LAK on r2SCAN geometries predicts that an O atom (bonded to 1 In, 1 Ga and 1 Zn; 2.68 Å from the defect) at an O vacancy (charge +2; the missing O was bonded to 2 In, 1 Ga and 1 Zn; nearest metals Zn at 2.2 Å, In at 2.3 Å, In at 2.3 Å, Ga at 2.9 Å and Ga at 3.2 Å) in non-crystalline In–Ga–Zn oxide with [In]:[Ga]:[Zn] = 1:3:2 (remark: such values missed their lab check; a learned potential made the glass) has a ¹⁷O quadrupole coupling C_Q (eQV_zz/h) of 4.60 MHz.
r2SCAN+rVV10 gives AlN:Mg,W (37.5 and 12.5 cat%, respectively), layered hexagonal structure with the layers fixed flat (σ = 0, single SQS configuration, Al24Mg18W6N48) (remark: not checked against measurements) a lattice constant a of 3.422 angstrom and a lattice constant c of 4.272 angstrom.